crystal, system, theory, remark, adsorbate-induced VL shift vs. the surface before adsorption [eV]
(101)-oriented α-cristobalite SiO2 with a single-silanol surface concentration of 4.9 × 10¹⁴ cm⁻², "adsorbed product of the step O-AlEt2* → O-AlHEt* + CH2=CH2 (earlier: AlEt3 monomer binds at O-H and loses Et as C2H6), adsorption density 0.61 nm⁻²", r2SCAN on r2SCAN+rVV10 geometries, the product may have lower forms, 0.06
aminated (001) surface of monoclinic HfO2 with 3.8 bridging NH2 and 3.8 bridging OH groups per nm², "intact adsorbed NH3, adsorption density 0.95 nm⁻²", r2SCAN on r2SCAN+rVV10 geometries, "the surface is metastable, as it has a lower form", -0.59